First-principles data

HfZrTiSnS8 [P2/m]; BEEF-vdW; energy of mixing from HfZrSn2S8 and HfZrTi2S8 in the P2/m structure 6.048 meV/atom